Simulation summary

| Crystal | Space group | Case | Functional | Remark | Energy relative to the R-3m order with 67% unlike pairs [meV/atom] |
|---|---|---|---|---|---|
| NaBe2Zn2P3 | R3m | R3m order with 67% unlike pairs | PBE0-1/3 | doubtful: it includes the strain energy of another functional's geometry | -35.14 |